First-principles data

1. amorphous TiO2 surface with an OH density of 4.1 nm⁻², reaction [C4H10O3P]H* + Hf(NMe2)4 → [C4H10O3P]Hf(NMe2)3* + HNMe2 (Hf(NMe2)4 = tetrakis(dimethylamido)hafnium) at a full inhibitor layer of butylphosphonic acid (bound by BuPO3H2 + OH* → PC4H10O3* + H2O; 3.4 per nm²), less one molecule per cell,, 1.46 nm² cell, gas at 10 Pa: transition-state theory on rev-vdW-DF2//r2SCAN+rVV10 (remark: not checked against measurements; an upper limit; one patch of a glass that a learned potential made; the reference layer relaxed to a lower form; with estimated vibrations) EA (Arrhenius) for volatile product desorption at 250 °C 0.54 eV, lg(k_des/s⁻¹) for gaseous product desorption, T = 250 °C 12.4, log10 of the reactive sticking probability at 250 °C 0.0
2. ClF3 on freestanding 1L-MoS2, coverage 0.72 per nm², intact: ωB97M-V//r2SCAN+rVV10 (remark: not checked against measurements) E_slab+ads − E_slab − E_ads,free -0.21 eV
3. reaction Ru(dmbd)(CO)3(g) + 15/2 O2(g) → Ru(s) + 9 CO2(g) + 5 H2(g), dmbd: 2,3-dimethylbutadiene: ωB97M-V with measured sublimation enthalpies (remark: this method missed its lab check) reaction enthalpy at 298 K -31.51 eV
4. HfO2 (polar orthorhombic, No. 29) doped with Al and Nb on 6.25% and 6.25% of the cation sites respectively, stress-free, one quasi-random Hf28Al2Nb2O64 cell, single domain, axis 1 the long one and 3 along the polarization as counted from fluorite: r2SCAN+rVV10 (remark: not checked against measurements) C44 91 GPa, C55 84 GPa, C66 124 GPa
5. α-cristobalite SiO2(101) with 4.9 single silanols per nm², etch step (*O)HfF3 + HF(g) → *OH + HfF4(g) (HF breaking the last Hf-O back bond; once the site has reacted with 2 HF; Hf in place of the reacting Si atom; the site also has a dative bond to *OH), 1.63 nm² cell: rev-vdW-DF2//r2SCAN+rVV10 (remark: r2SCAN+rVV10 missed its lab check on barriers; the reference surface relaxed to a lower form) energy barrier from the adsorbed reactants to the transition state 0.59 eV, ETS (relative to separated reactants) -0.10 eV, E(TS) − E(adsorbed products) 0.55 eV, overall reaction barrier, taken as the greatest climb from any state to a later one on the energy profile including desorption 1.37 eV
6. diamond (C), substitutional Ga dopant, charge -1, no free-carrier scattering, 1e20 defects/cm³, 300 K, relaxation-time approximation: PBEsol (partly with r2SCAN force constants) + T-matrix and Boltzmann transport (remark: the same calculation in r2SCAN missed its lab check on dopants that give free carriers) 50% accumulation frequency of the lattice thermal conductivity 7.1 THz, Λph at 50% cumulative κph 200 nm
7. Ir in Fm-3m, (211) surface: RPBE//rev-vdW-DF2 (remark: not checked against measurements) vacuum work function 5.10 eV; vs expt.: Ir (fcc, Fm-3m): work function 5.27 eV (298 K)
8. lone F adatom on the bare (010) face of NiSi (space group No. 62 in the Pnma setting, b shortest): transition-state theory on rev-vdW-DF2 with r2SCAN+rVV10's prefactor (remark: the same calculation in r2SCAN+rVV10 missed its lab check on barriers; probably depends on the cell's size; the thin slab distorts; the surface is metastable, as it has a lower form) k_hop per path along the easiest direction (T = 25 °C) 0.016 s⁻¹, k_hop per path along the easiest direction (T = 100 °C) 13 s⁻¹, k_hop per path along the easiest direction (T = 250 °C) 29000 s⁻¹, k_hop per path along the easiest direction (T = 400 °C) 2.1e+06 s⁻¹
9. Si dangling bond back-bonded to two N and one O near the Si4O5N2/Si(001) interface, 1.9 Å into the amorphous Si4O5N2 from interface 1, total charge 0, reaction: Si• + H2O → Si-OH + H: RPBE (remark: one path at one site in one model; an end point may not be fully relaxed; the path dips below its start; not checked against measurements) formation energy of the initial state from the neutral dangling bond and gas-phase H2O 0.14 eV
10. the reaction C2H5* → CH3CH* + H* on Al-terminated θ-CuAl2(001): r2SCAN+rVV10//rev-vdW-DF2 (remark: not checked against measurements) reaction energy with each species adsorbed separately -0.01 eV
11. clean GaAs(001)-c(4×4)α surface, reaction SiH4(g) → SiH3* + H* (dissociative adsorption; SiH3 goes to the As atom and H to the Ga atom) at the two atoms of one dimer (bare Ga and bare As), the dimer is the middle one of its block, 1.28 nm² cell: RPBE//r2SCAN+rVV10 (remark: not checked against measurements) reactant adsorption energy (negative if bound) 0.13 eV, energy change on going from the separated reactants to the product 0.08 eV
12. OH-terminated m-HfO2(-111) (terminal OH: 2.3 nm⁻², bridging OH: 2.3 nm⁻²), surface O atom (bonded to 2 Hf, and to Hf of the adsorbate; accepting an H bond from O; 0.7 Å below the adsorbate-free surface's top heavy atom) beside reacted HfCl4 (split into Cl3Hf (on Hf and O) and Cl (on Hf)), coverage 0.76 per nm²: r2SCAN+rVV10 (remark: other products may be lower) O-Hf bond length (min) 2.11 angstrom, longest O–Hf bond length 2.21 angstrom, length of the O-Hf bond to the adsorbed species 2.00 angstrom, H···A contact length of the accepted hydrogen bond (D = O) 1.66 angstrom
13. low-density amorphous InGaZnO4 (4.75 g/cm³) with one O atom replaced by N, at an O site originally bonded to Ga at 1.86 Å, Ga at 1.89 Å, In at 2.23 Å: HISS (remark: a learned potential made the glass; not checked against measurements, and a related check on crystals missed; a single hole may be bound too weakly; one site in one model; includes a lasting rearrangement of the glass) (+1/0) CTL below the CBM 1.18 eV, (+1/0) CTL above the VBM 2.42 eV
14. a stack of α-In2Se3-type In2S3 (fourfold side up), α-In2Se3-type In2S3 (fourfold side down) and α-In2Se3-type In2S3 (fourfold side up) (bottom to top) in AcBbA BcCaB CbAaC stacking, sites lettered from the bottom, anions in capitals: LDA (remark: not checked against measurements; the LDA lacks long-range dispersion) interlayer adhesion energy per interface 9.71 meV Å⁻²
15. gas-phase reaction LuF3 → LuF2 + F: ωB97M-V//PBE0-D3(BJ) (remark: not checked against measurements) bond dissociation enthalpy (BDE) at 298 K 627.8 kJ/mol, Gibbs free energy of reaction at 298 K and 1 bar 589 kJ/mol, Gibbs free energy of reaction at 500 K and 1 bar 561 kJ/mol, Gibbs free energy of reaction at 700 K and 1 bar 533 kJ/mol
16. the reaction SiF2CH3* → CH3* + SiF2* on Si-terminated C54-TiSi2(111): optB88-vdW//rev-vdW-DF2 (remark: the same calculation in rev-vdW-DF2 missed its lab check) activation energy from the adsorbed reactant 0.81 eV